Simulation summary

triclinic Ba1 F8 Na2 U1 (P1) was studied in r2SCAN+U, where its 2p orbital population per F atom (occupied states) equals 5.6 and its occupied F 2p band centre relative to the VBM equals -4.32 eV.